Relaxed structures from a DFT study of interstitial Ni at the Ga core of the perfect 60° dislocation in GaAs (F-43m)

They can include metastable forms and reference structures, such as a clean host or a free molecule. Learned potentials proposed many of the starting structures, and made any amorphous part.

The defect in the dipole's cell (As288Ga288Ni, charge -1, net moment 1 μB), relaxed in r2SCAN:
577
Lattice="18.9511 -19.7375 -0.8986 22.6495 19.7375 0.508 0 0 16.0337" pbc="T T T"
As 23.007 -3.707 0.004
Ga 18.336 -2.873 -0.005
Ga 25.31 -2.871 0.004
Ga 23.176 -6.169 0.137
As 16.098 -3.743 0.086
As 20.65 -16.856 0.217
Ga 23.03 -16.025 0.211
As 23.191 -13.559 0.239
As 25.601 -10.282 0.228
Ga 20.929 -9.444 0.223
As 20.87 -6.985 0.161
As 27.945 -6.936 0.198
Ga 16.267 -6.18 0.225
As 30.312 -3.467 0.155
Ga 16.159 -15.996 0.291
As 16.288 -13.549 0.34
Ga 25.554 -12.771 0.253
Ga 18.591 -12.721 0.274
As 18.625 -10.27 0.271
Ga 27.947 -9.452 0.267
Ga 30.286 -6.013 0.265
Ga 14.071 -9.456 0.396
As 14.01 -7.037 0.397
Ga 11.636 -3.013 0.421
As 11.133 -0.638 0.384
As 11.789 -10.258 0.525
Ga 32.847 -2.819 0.478
Ga 9.466 -6.365 0.628
As 7.155 -7.048 0.734
As 40.39 -0.419 0.655
Ga 36.057 0.491 0.733
As 9.461 -3.982 0.751
As 33.737 -0.464 0.772
Ga 5.157 -2.856 0.883
As 36.509 2.911 0.868
Ga 1.178 0.448 1.047
Ga 34.452 7.079 0.982
As 5.701 -0.441 1.077
Ga 8.127 0.332 1.07
As 8.823 2.741 1.14
Ga 32.138 4.069 1.07
As 32.131 6.44 1.098
As 29.905 3.196 1.197
Ga 27.577 7.061 1.24
Ga 29.812 10.28 1.173
Ga 11.362 3.446 1.27
As 11.316 5.994 1.251
Ga 13.653 6.915 1.329
As 13.653 9.432 1.274
As 27.524 9.486 1.263
Ga 15.996 10.265 1.347
As 16.045 12.753 1.347
Ga 25.321 13.592 1.347
Ga 25.474 3.733 1.395
As 18.411 6.149 1.407
As 25.325 6.181 1.35
Ga 20.716 6.982 1.403
As 20.667 9.444 1.378
Ga 22.971 10.281 1.355
As 23.017 12.74 1.385
Ga 18.401 13.559 1.397
As 18.579 16.029 1.443
As 25.488 16.044 1.426
As 14.446 -0.538 1.545
As 16.261 2.835 1.463
As 23.232 2.859 1.498
Ga 18.565 3.684 1.489
Ga 20.957 16.875 1.461
Ga 30.402 0.879 1.638
As 21.384 -0.435 1.737
As 28.341 -0.336 1.715
Ga 16.679 0.388 1.664
Ga 23.649 0.418 1.711
As 19.517 -3.71 2.021
As 26.603 -3.652 2.045
Ga 21.793 -2.876 1.978
Ga 14.928 -2.921 2.073
Ga 28.945 -2.754 2.086
Ga 19.552 -16.013 2.233
Ga 22.045 -12.729 2.244
As 22.093 -10.264 2.229
Ga 24.423 -9.45 2.222
As 17.418 -7.003 2.229
As 24.387 -6.974 2.155
Ga 19.697 -6.163 2.158
Ga 26.714 -6.132 2.177
As 17.22 -16.87 2.276
As 19.716 -13.555 2.269
As 29.115 -10.327 2.29
Ga 17.483 -9.447 2.281
As 31.466 -6.902 2.303
Ga 15.184 -12.711 2.359
As 15.199 -10.278 2.383
Ga 12.864 -6.25 2.419
As 12.743 -3.839 2.405
Ga 33.844 -6.142 2.458
As 34.003 -3.664 2.509
Ga 10.635 -9.504 2.554
As 10.608 -7.108 2.608
Ga 36.432 -2.871 2.572
As 37.014 -0.442 2.732
Ga 39.374 0.433 2.704
Ga 32.583 0.716 2.703
Ga 6.065 -6.206 2.763
Ga 8.449 -3.091 2.797
As 6.146 -3.774 2.863
Ga 35.466 3.806 2.885
As 2.257 -0.411 3.046
As 33.182 3.083 2.99
As 35.543 6.229 2.958
As 9.038 -0.725 3.098
Ga 4.639 0.438 3.077
As 5.207 2.862 3.11
Ga 7.655 3.617 3.14
Ga 30.985 7.148 3.129
Ga 28.767 3.919 3.215
As 7.761 6.108 3.162
Ga 10.14 6.884 3.235
As 30.959 9.545 3.17
As 12.675 2.706 3.312
As 28.714 6.328 3.252
Ga 12.484 10.31 3.257
Ga 26.391 10.308 3.281
As 26.416 12.745 3.334
Ga 13.146 0.238 3.43
As 26.607 2.92 3.419
Ga 14.996 3.634 3.425
As 14.883 6.117 3.356
As 21.889 6.161 3.412
Ga 17.211 6.963 3.398
Ga 24.17 7.004 3.36
As 17.178 9.439 3.36
As 24.111 9.456 3.352
Ga 19.505 10.265 3.382
As 19.558 12.733 3.398
Ga 21.886 13.572 3.397
Ga 24.412 16.893 3.444
As 19.779 2.859 3.517
Ga 22.055 3.703 3.486
As 22.072 16.034 3.456
As 17.906 -0.442 3.713
Ga 20.17 0.412 3.7
Ga 27.104 0.51 3.675
As 24.866 -0.421 3.753
As 23.017 -3.702 4.008
Ga 18.333 -2.875 4.002
Ga 25.324 -2.863 4.004
Ga 23.181 -6.165 4.142
As 16.096 -3.746 4.094
As 20.657 -16.855 4.227
Ga 23.033 -16.023 4.22
As 23.193 -13.557 4.247
As 25.605 -10.277 4.236
Ga 20.928 -9.445 4.231
As 20.873 -6.985 4.168
As 27.952 -6.926 4.205
Ga 16.263 -6.185 4.233
As 30.328 -3.444 4.164
Ga 16.131 -16.022 4.287
As 16.28 -13.568 4.344
Ga 25.556 -12.766 4.261
Ga 18.584 -12.731 4.28
As 18.624 -10.276 4.278
Ga 27.951 -9.443 4.274
Ga 30.292 -5.994 4.273
Ga 14.065 -9.467 4.402
As 14.007 -7.046 4.404
Ga 11.635 -3.008 4.431
As 11.131 -0.634 4.393
As 11.782 -10.278 4.531
Ga 32.851 -2.738 4.493
Ga 9.465 -6.359 4.639
As 7.153 -7.037 4.749
As 40.448 -0.436 4.688
As 33.477 -0.306 4.715
Ga 35.899 0.456 4.708
As 9.461 -3.978 4.76
Ga 5.151 -2.856 4.893
As 36.472 2.877 4.859
Ga 32.15 3.959 5.037
Ga 34.443 7.054 4.983
As 5.692 -0.44 5.087
Ga 8.122 0.332 5.08
Ga 1.208 0.447 5.067
As 8.822 2.74 5.148
As 32.136 6.354 5.087
As 29.913 3.114 5.187
Ga 29.807 10.295 5.196
Ga 11.361 3.447 5.279
As 11.317 5.996 5.259
Ga 13.653 6.917 5.337
Ga 27.555 7.1 5.262
As 13.656 9.436 5.282
As 27.514 9.515 5.279
Ga 25.456 3.74 5.422
As 18.412 6.152 5.417
As 25.317 6.189 5.365
Ga 20.718 6.984 5.414
As 20.666 9.448 5.39
Ga 16.001 10.261 5.359
Ga 22.971 10.285 5.365
As 16.059 12.745 5.364
As 23.013 12.745 5.395
Ga 18.413 13.556 5.411
Ga 25.319 13.59 5.358
As 25.481 16.044 5.437
As 16.264 2.835 5.471
As 23.22 2.861 5.509
Ga 18.568 3.686 5.499
As 18.61 16.021 5.472
Ga 20.983 16.867 5.483
As 14.448 -0.538 5.553
As 21.376 -0.438 5.741
Ga 16.682 0.388 5.672
Ga 23.636 0.42 5.711
As 28.289 -0.36 5.751
As 19.517 -3.712 6.026
Ga 21.793 -2.879 5.981
As 26.602 -3.658 6.051
Ga 14.928 -2.922 6.08
Ga 28.949 -2.771 6.104
Ga 30.275 0.898 6.095
Ga 19.544 -16.015 6.236
As 22.092 -10.266 6.236
Ga 24.422 -9.453 6.229
As 17.417 -7.006 6.236
As 24.385 -6.978 6.162
Ga 19.696 -6.165 6.163
Ga 26.712 -6.137 6.183
As 17.21 -16.874 6.274
As 19.713 -13.557 6.276
Ga 22.042 -12.73 6.251
As 29.117 -10.324 6.297
Ga 17.481 -9.451 6.287
As 31.469 -6.896 6.307
Ga 15.181 -12.718 6.362
As 15.197 -10.284 6.389
Ga 12.863 -6.254 6.425
As 12.743 -3.842 6.412
Ga 33.844 -6.127 6.456
As 34.006 -3.645 6.498
Ga 10.633 -9.51 6.556
As 10.607 -7.113 6.614
Ga 36.435 -2.86 6.582
As 36.984 -0.429 6.686
Ga 39.356 0.431 6.686
Ga 6.063 -6.202 6.778
Ga 8.448 -3.09 6.807
Ga 32.578 0.721 6.802
As 6.144 -3.771 6.873
Ga 35.469 3.795 6.882
As 33.183 3.079 7.013
As 35.541 6.22 6.963
As 9.039 -0.725 7.106
As 2.26 -0.412 7.073
Ga 4.641 0.438 7.095
As 5.207 2.863 7.12
Ga 7.655 3.618 7.148
Ga 31 7.108 7.117
Ga 28.767 3.935 7.183
As 7.761 6.109 7.17
As 28.712 6.336 7.245
Ga 10.141 6.886 7.242
As 30.965 9.514 7.169
As 12.675 2.704 7.319
Ga 12.485 10.314 7.264
Ga 26.389 10.309 7.306
As 26.415 12.746 7.349
Ga 13.147 0.236 7.438
As 26.614 2.911 7.426
Ga 14.997 3.632 7.433
As 14.884 6.116 7.363
As 21.889 6.159 7.424
Ga 17.211 6.963 7.409
Ga 24.168 7.006 7.376
As 17.178 9.441 7.375
As 24.109 9.458 7.364
Ga 19.504 10.269 7.396
As 19.557 12.738 7.42
Ga 21.886 13.57 7.414
As 19.779 2.858 7.529
Ga 22.055 3.701 7.504
As 22.073 16.031 7.487
Ga 24.412 16.893 7.461
As 17.908 -0.442 7.723
Ga 20.173 0.411 7.711
Ga 27.042 0.484 7.699
As 24.818 -0.435 7.764
As 23.007 -3.71 8.014
Ga 18.335 -2.875 8.009
Ga 25.312 -2.874 8.007
Ga 23.175 -6.172 8.148
As 16.097 -3.747 8.101
As 20.647 -16.857 8.232
Ga 23.027 -16.025 8.227
As 25.603 -10.28 8.243
Ga 20.926 -9.448 8.238
As 20.868 -6.989 8.175
As 27.95 -6.931 8.211
Ga 16.264 -6.185 8.24
As 30.332 -3.451 8.175
Ga 16.136 -16.018 8.29
As 16.28 -13.566 8.35
As 23.19 -13.559 8.254
Ga 25.554 -12.77 8.268
Ga 18.583 -12.73 8.286
As 18.621 -10.276 8.285
Ga 27.949 -9.448 8.282
Ga 30.291 -6.003 8.282
Ga 14.064 -9.467 8.407
As 14.006 -7.046 8.41
Ga 11.635 -3.013 8.438
As 11.133 -0.638 8.4
As 11.781 -10.276 8.536
Ga 32.868 -2.766 8.502
Ga 9.466 -6.365 8.646
As 33.575 -0.362 8.715
As 40.392 -0.422 8.705
Ga 35.946 0.455 8.697
As 7.155 -7.052 8.753
As 9.461 -3.983 8.767
Ga 5.155 -2.853 8.904
As 36.482 2.88 8.861
Ga 34.442 7.057 8.984
As 5.701 -0.44 9.099
Ga 8.128 0.333 9.089
Ga 1.175 0.448 9.08
Ga 32.155 3.953 9.061
As 32.139 6.348 9.1
As 8.824 2.741 9.156
As 29.894 3.155 9.169
Ga 29.813 10.276 9.196
Ga 11.362 3.447 9.286
As 11.318 5.995 9.266
Ga 13.654 6.915 9.343
Ga 27.572 7.066 9.284
As 13.656 9.433 9.286
As 27.522 9.49 9.293
Ga 25.476 3.734 9.436
As 18.411 6.147 9.426
As 25.322 6.182 9.377
Ga 20.716 6.981 9.424
As 20.667 9.444 9.398
Ga 15.996 10.273 9.369
Ga 22.97 10.282 9.377
As 23.016 12.741 9.407
As 16.045 12.766 9.377
Ga 18.401 13.572 9.427
Ga 25.319 13.593 9.369
As 25.487 16.045 9.449
As 16.262 2.833 9.48
As 23.233 2.86 9.524
Ga 18.565 3.682 9.509
As 18.577 16.044 9.504
Ga 20.959 16.876 9.502
As 14.447 -0.54 9.562
As 28.274 -0.37 9.742
Ga 16.68 0.386 9.681
Ga 23.636 0.418 9.74
As 21.375 -0.438 9.76
Ga 30.291 0.885 9.865
As 19.516 -3.712 10.035
Ga 21.793 -2.88 9.991
As 26.579 -3.672 10.055
Ga 14.928 -2.925 10.088
Ga 28.914 -2.793 10.087
Ga 19.544 -16.013 10.243
As 22.088 -10.268 10.244
Ga 24.418 -9.459 10.236
As 17.416 -7.004 10.244
As 24.376 -6.985 10.169
Ga 19.695 -6.165 10.172
Ga 26.701 -6.151 10.187
As 17.207 -16.864 10.286
As 19.712 -13.555 10.283
Ga 22.041 -12.732 10.258
As 29.113 -10.333 10.305
Ga 17.481 -9.449 10.294
As 31.461 -6.916 10.314
Ga 15.179 -12.712 10.364
As 15.195 -10.279 10.395
Ga 12.863 -6.257 10.433
As 12.743 -3.845 10.42
Ga 33.828 -6.117 10.479
Ga 10.635 -9.517 10.566
As 10.607 -7.118 10.622
As 33.944 -3.624 10.56
Ga 36.38 -2.843 10.621
Ga 39.312 0.445 10.721
Ga 32.551 0.687 10.687
Ga 6.066 -6.206 10.78
Ga 8.45 -3.092 10.814
As 36.9 -0.398 10.751
As 6.148 -3.774 10.88
Ga 35.474 3.805 10.879
As 33.202 3.028 11.026
As 35.537 6.227 10.965
As 9.041 -0.726 11.115
As 2.256 -0.412 11.072
Ga 4.639 0.439 11.099
As 5.205 2.863 11.127
Ga 31.003 7.105 11.13
Ga 7.654 3.616 11.156
Ga 28.815 3.87 11.241
As 7.759 6.105 11.178
Ga 10.139 6.88 11.249
As 30.965 9.51 11.178
As 12.674 2.704 11.327
As 28.731 6.288 11.271
Ga 12.484 10.3 11.269
Ga 26.391 10.308 11.307
Ga 13.148 0.236 11.446
As 26.633 2.899 11.445
Ga 14.995 3.632 11.442
As 14.882 6.116 11.372
As 21.889 6.158 11.432
Ga 17.209 6.961 11.415
Ga 24.169 7.002 11.384
As 17.177 9.438 11.377
As 24.112 9.454 11.371
Ga 19.503 10.265 11.402
As 19.558 12.733 11.421
As 26.417 12.744 11.354
Ga 21.886 13.57 11.42
As 19.779 2.857 11.537
Ga 22.056 3.7 11.511
As 22.073 16.031 11.489
Ga 24.412 16.893 11.468
As 17.903 -0.443 11.733
Ga 20.166 0.41 11.723
Ga 27.09 0.474 11.724
As 24.85 -0.433 11.785
As 23.008 -3.708 12.025
Ga 18.334 -2.877 12.019
Ga 25.313 -2.875 12.024
As 16.096 -3.748 12.11
As 20.649 -16.854 12.24
Ga 23.028 -16.026 12.235
Ga 20.931 -9.441 12.246
As 20.871 -6.983 12.184
As 27.914 -6.97 12.221
Ga 16.262 -6.187 12.249
Ga 23.177 -6.17 12.159
As 30.211 -3.566 12.173
Ga 16.17 -15.957 12.296
As 23.186 -13.562 12.263
Ga 25.549 -12.779 12.276
Ga 18.597 -12.71 12.295
As 18.628 -10.262 12.294
As 25.591 -10.294 12.252
Ga 27.934 -9.474 12.29
Ga 30.245 -6.077 12.282
As 16.293 -13.522 12.36
Ga 14.063 -9.472 12.418
As 14.005 -7.05 12.42
Ga 11.637 -3.013 12.446
As 11.134 -0.638 12.409
As 11.781 -10.287 12.547
Ga 32.624 -2.816 12.52
Ga 9.467 -6.364 12.653
As 40.408 -0.429 12.695
Ga 35.889 0.62 12.723
As 7.155 -7.046 12.759
As 9.463 -3.982 12.775
Ga 5.156 -2.856 12.909
As 32.751 -0.368 12.863
As 36.52 2.979 12.883
Ga 34.442 7.043 13
As 5.698 -0.441 13.103
Ga 8.126 0.332 13.096
Ga 1.188 0.451 13.081
Ga 32.159 3.922 13.061
As 32.14 6.324 13.104
As 8.822 2.74 13.164
As 29.963 2.994 13.202
Ga 29.811 10.285 13.199
Ga 11.36 3.445 13.295
As 11.315 5.993 13.275
Ga 27.57 7.076 13.277
As 13.653 9.43 13.297
As 27.521 9.496 13.293
Ga 25.475 3.729 13.439
As 18.41 6.149 13.433
As 25.324 6.179 13.38
Ga 13.652 6.913 13.353
Ga 20.716 6.981 13.431
As 20.667 9.444 13.405
Ga 15.995 10.26 13.371
Ga 22.971 10.281 13.382
As 16.049 12.746 13.374
As 23.017 12.74 13.412
Ga 18.404 13.557 13.426
Ga 25.321 13.59 13.375
As 16.261 2.834 13.488
As 23.231 2.858 13.528
Ga 18.565 3.684 13.516
As 18.588 16.026 13.489
As 25.488 16.042 13.454
Ga 20.964 16.868 13.504
As 14.447 -0.539 13.571
Ga 16.679 0.387 13.691
Ga 23.637 0.416 13.745
As 21.375 -0.438 13.765
As 28.35 -0.4 13.757
Ga 30.503 0.661 13.796
As 19.517 -3.71 14.045
Ga 21.794 -2.879 14.002
As 26.567 -3.684 14.077
Ga 14.928 -2.923 14.097
Ga 28.9 -2.816 14.12
Ga 24.418 -9.46 14.248
As 24.373 -6.987 14.181
Ga 19.697 -6.163 14.182
Ga 26.698 -6.158 14.205
As 17.218 -16.831 14.291
Ga 19.56 -16.002 14.255
As 19.716 -13.547 14.293
Ga 22.045 -12.729 14.269
As 22.089 -10.266 14.254
As 29.109 -10.336 14.315
Ga 17.485 -9.444 14.305
As 17.418 -7.001 14.254
As 31.452 -6.92 14.323
Ga 15.185 -12.703 14.386
As 15.199 -10.272 14.41
Ga 12.864 -6.256 14.442
As 12.744 -3.844 14.429
Ni 34.419 0 14.407
Ga 33.826 -6.142 14.464
As 33.945 -3.662 14.477
Ga 10.634 -9.514 14.573
As 10.607 -7.116 14.63
Ga 36.367 -2.876 14.58
As 36.925 -0.446 14.709
Ga 39.357 0.492 14.686
Ga 6.066 -6.205 14.788
Ga 8.451 -3.092 14.822
As 6.148 -3.774 14.887
Ga 35.488 3.816 14.928
As 35.544 6.238 14.992
As 9.041 -0.726 15.122
As 2.258 -0.412 15.077
Ga 4.64 0.438 15.106
As 5.205 2.862 15.135
As 33.187 3.149 15.095
Ga 30.994 7.113 15.12
Ga 7.654 3.615 15.165
Ga 28.817 3.864 15.192
As 7.757 6.104 15.187
As 28.727 6.283 15.247
As 30.962 9.518 15.177
As 12.674 2.704 15.336
Ga 10.138 6.878 15.259
Ga 12.479 10.298 15.282
Ga 26.393 10.305 15.313
Ga 32.314 0.897 15.401
As 26.637 2.894 15.437
As 14.881 6.116 15.381
As 21.89 6.158 15.438
Ga 17.209 6.962 15.423
Ga 24.17 7.003 15.387
As 17.177 9.438 15.386
As 24.112 9.455 15.377
Ga 19.503 10.264 15.408
As 19.558 12.732 15.427
As 26.418 12.742 15.362
Ga 21.886 13.567 15.426
Ga 13.147 0.236 15.455
As 19.779 2.858 15.544
Ga 14.995 3.633 15.45
Ga 22.056 3.701 15.516
As 22.077 16.028 15.492
Ga 24.414 16.893 15.472
As 17.907 -0.44 15.741
Ga 20.171 0.412 15.731
Ga 27.104 0.469 15.702
As 24.859 -0.431 15.777
